DFT results

## (001) orthorhombic platinum silicide surface (space group Pnma), 14.8 Å thick
GGA-PBEsol results
work function: 4.79 eV
experiment: PtSi (Pnma): work function 5.4 eV (approximate mid-value of reported values)

## (110) L21 NbRu2Al surface, 4.3 Å thick
vdW-DF-cx results
work function: 4.50 eV